Compound, Space group, Theory, Remark, Result, experimental value
GdCoGe3, "Pmn2_1, no. 31", PBEsol+SOC, -, calculated VBM–CBM gap 0.00 eV, -
GeSe, P63mc, TM, doubtful: it includes the strain energy of another functional's geometry, E_f 0.00 eV atom⁻¹, "GeSe (Pnma): formation enthalpy -50.3 kJ/mol (298.15 K, fluorine combustion calorimetry)"
Pt9AuSn2, "P4/mmm, no. 123", HSEsol, -, mean density of states in a window of roughly ±0.4 eV centred on EF 0.597 states/eV per atom, -
Ba2Ag2Pd2Sb3, I-4m2, PBEsol, -, volume per atom 26.3 Å³/atom, -